harmonic transition-state theory on r2SCAN+rVV10//rev-vdW-DF2 gives the reaction CCN* → C2* + N* on Si-terminated tetragonal MoSi2(112) (remark: the same calculation in rev-vdW-DF2 missed its lab check on barriers; the surface itself rearranges; a much lower path may exist) a log10 of the backward rate constant in s⁻¹ (300 °C, per site at unit coverages) of 0.7.
harmonic transition-state theory on optB88-vdW//rev-vdW-DF2 predicts that the reaction RuO3* → RuO2* + O* on Ru(0001) precovered with 3.9 C per nm² (1.02 nm² cell) (remark: the same calculation in rev-vdW-DF2 missed its lab check on clean surfaces' barriers; the layer rearranges into a higher form than its reference, and a lower one may exist; the search may have missed a lower arrangement of the layer) has a log10 of the backward rate constant in s⁻¹ (300 °C, per site at unit coverages) of 6.4.
harmonic transition-state theory on rev-vdW-DF2 predicts that *MoO2F → *MoO2 + *F on Mo(110) predosed with carbon to 7.1 atoms nm⁻² (simulation cell of 1.12 nm² in the surface plane) (remark: this method missed its lab check on clean surfaces' barriers; the surface itself rearranges; the layer rearranges into a higher form than its reference, and a lower one may exist; the layer has a lower arrangement that the search missed; the barrier may be too high, as the path starts above the reactants' lowest state; the search may have missed a lower arrangement of the layer; may include a further rebuilding of the surface; DFT didn't follow the whole path) has a log10 of the backward rate constant in s⁻¹ (300 °C, per site at unit coverages) of -0.4.
harmonic transition-state theory on rev-vdW-DF2 predicts that the reaction SiH3SiH2SiH2* → SiH2SiH2* + SiH3* on Si/Ti-terminated C54-TiSi2(131) (axes a < b < c) (remark: this method missed its lab check on barriers; the path may not begin at the reactant's pose) has a log10 of the backward rate constant in s⁻¹ (300 °C, per site at unit coverages) of 3.4.
harmonic transition-state theory on rev-vdW-DF2 gives the reaction Rh(EtCp)(CO)2* + O* → Rh(cyclo[C(CHCH3)CHCHCHCH])(CO)2* + OH* on Rh(111) (remark: this method missed its lab check on barriers; a ligand is bound by another atom than usual; the barrier may be too low, as DFT didn't follow the whole path) a log10 of the backward rate constant in s⁻¹ (300 °C, per site at unit coverages) of 1.7.